Computed values

| formula | system | functional | remark | result |
|---|---|---|---|---|
| a-TiO₂ | reaction Ti-O + HF → Ti-F + H-O of one molecule with one Ti-O bond, at one 1.78 Å bond picked for a low transition state, with the attacked Ti bonded to 5 O, and the leaving O to 2 Ti at an angle of 131° to the bond | rev-vdW-DF2 on r²SCAN+rVV10 geometries | barely checked against measurements; a learned potential made the glass; other bonds change too; probably about 0.2 eV too low, to judge by coupled cluster on molecules; the search is unsure in glasses with a metal; the attacked bond doesn't fully break; the energy may include a settling of the glass | reaction barrier measured from the free molecule and the empty glass 0.00 eV |
| amorphous SiO₂ film surface with an areal OH density of 4.1/nm² | reaction O-[C6H15Si]* + MoO2Cl2 → O-MoOCl2(O[C6H15Si])* at a full inhibitor layer of butyl(dimethylamino)dimethylsilane (bound by SiMe2(nBu)(NMe2) + H* → SiC6H15* + C2H7N; 2.1 per nm²), 1.45 nm² cell | optB88-vdW//r²SCAN+rVV10 | not checked against measurements; one patch of a glass that a learned potential made; the slab has a lower form | E_TS relative to the separated reactants 1.27 eV; activation energy E_a referenced to the adsorbed state 1.95 eV; energy of the adsorbed products relative to the separated reactants -0.57 eV |
| amorphous HfO2 with 6.7 OH per nm² | reaction O-H* + Ru(EtCp)2 → O-Ru(EtCp)* + EtCpH (Ru(EtCp)2 = bis(ethylcyclopentadienyl)ruthenium) at a full inhibitor layer of butanethiol (bound by BuSH + OH* → C4H9S* + H2O; 3.3 per nm²), 1.19 nm² cell | optB88-vdW//r²SCAN+rVV10 | not checked against measurements; from a constrained structure, not a true saddle; one patch of a glass that a learned potential made | E_TS relative to the separated reactants 0.64 eV; activation energy E_a referenced to the adsorbed state 1.67 eV; change in transition-state energy due to the inhibitor (inhibited − uninhibited, most favorable site on each) 0.24 eV |
| TiN (100), bare | reaction [C2F3O2]* + Ru(tmm)(CO)3 → [C2F3O2]Ru(tmm)(CO)2* + CO (Ru(tmm)(CO)3 = tricarbonyl(trimethylenemethane)ruthenium) at a full inhibitor layer of CF3COOH (bound by CF3COOH → C2O2F3* + ½ H2; 5.6 per nm²), 1.78 nm² cell | optB88-vdW//r²SCAN+rVV10 | not checked against measurements; from a constrained structure, not a true saddle | E_TS relative to the separated reactants 7.43 eV |
| Cu₂O(100) surface bearing 5.6 bridging OH groups per nm², representing the native oxide of copper | reaction O-[C4H12NSi]* + HfCl4 → O-HfCl3* + [C4H12NSi]Cl at a full inhibitor layer of bis(dimethylamino)dimethylsilane (bound by SiMe2(NMe2)2 + H* → SiC4H12N* + C2H7N; 1.4 per nm²), 1.43 nm² cell | optB88-vdW//r²SCAN+rVV10 | not checked against measurements | E_TS relative to the separated reactants 0.53 eV; activation energy E_a referenced to the adsorbed state 1.97 eV; energy of the adsorbed products relative to the separated reactants -0.96 eV; reaction energy from the separated reactants to the separated products -0.02 eV |
| clean Ru(0001) surface | reaction Hf(NMe2)4 → Hf(NMe2)3* + NMe2* (Hf(NMe2)4 = tetrakis(dimethylamido)hafnium) at a full inhibitor layer of 1,2,4-triazole (bound by triazole → C2H3N3*; 3.8 per nm²), less one molecule per cell,, 1.57 nm² cell | optB88-vdW//r²SCAN+rVV10 | not checked against measurements; the inhibitors move aside, over an unknown barrier; the top may be a constrained point on the way into the layer | E_TS relative to the separated reactants -0.83 eV; change in transition-state energy due to the inhibitor (inhibited − uninhibited, most favorable site on each) 1.73 eV |
| amorphous Si3N4 with 4.3 NH2 and 4.3 NH per nm² | reaction [C5H7O2]* + Hf(NEtMe)4 → NEtMe* + [C5H7O2]Hf(NEtMe)3 (Hf(NEtMe)4 = tetrakis(ethylmethylamido)hafnium) at a full inhibitor layer of acetylacetone (enol) (bound by Hacac + NH2* → C5H7O2* + NH3; 3.4 per nm²), less one molecule per cell,, 1.16 nm² cell | r²SCAN+rVV10 | not checked against measurements; from a constrained structure, not a true saddle; its edge-sharing tetrahedra may be unusually reactive; one patch of a glass that a learned potential made; the slab has a lower form | E_TS relative to the separated reactants 2.81 eV |
| amorphous silicon oxycarbide with 9% C and no H (modelled as Si42C10O64) | reaction Si-O + H2 → Si-H + H-O of one molecule with one Si-O bond, mean over 3 typical bonds | r²SCAN+rVV10 | barely checked against measurements; the glass is a bond-switching model; probably about 0.2 eV too low, to judge by coupled cluster on molecules; at some sites the attacked bond doesn't fully break | reaction barrier measured from the free molecule and the empty glass 2.48 eV; activation energy E_a from the lowest-energy pre-reaction state at the bond 2.41 eV |
| amorphous SiBCN containing 8 atomic percent hydrogen (modeled as Si₂₈B₂₄N₅₄C₈H₁₀) | reaction B-N + NH3 → B-NH2 + H-N of one molecule with one B-N bond, at one 1.45 Å bond picked as typical, with the attacked B bonded to 2 N and 1 C, and the leaving N to 1 B and 2 Si at angles of 104° and 116° to the bond | r²SCAN on r²SCAN+rVV10 geometries | barely checked against measurements; the glass is a bond-switching model; this glass's gap and easiest reactions may be those of defects; probably about 0.2 eV too low, to judge by coupled cluster on molecules; the attacked bond doesn't fully break | reaction barrier measured from the free molecule and the empty glass 2.52 eV |
| amorphous Al₂O₃ film surface with an areal OH density of 7.2/nm² | reaction GeCl4 → GeCl3* + Cl*, 1.11 nm² cell | r²SCAN+rVV10 | this method missed its lab check on barriers; a lower path may exist; one patch of a glass that a learned potential made; the saddle may be that of another motion; the slab has a lower form | E_TS relative to the separated reactants -0.07 eV |
| AlN(0001), with NH2 on three in four of the top Al atoms and NH3 on the rest | reaction N-H* + MoOCl4 → N-MoCl4(OH)*, 1.00 nm² cell | optB88-vdW//r²SCAN+rVV10 | r2SCAN+rVV10 missed its lab check on barriers; other bonds change too; the polar slab has an unscreened field | E_TS relative to the separated reactants 0.28 eV |
| clean W(110) surface | reaction [C2H5S]* + MoCl5 → Cl* + [C2H5S]MoCl4 at a full inhibitor layer of ethanethiol (bound by EtSH → C2H5S* + ½ H2; 6.1 per nm²), 1.48 nm² cell | r²SCAN+rVV10 | not checked against measurements | E_TS relative to the separated reactants -0.19 eV; energy of the adsorbed products relative to the separated reactants -0.40 eV; reaction energy from the separated reactants to the separated products 1.08 eV |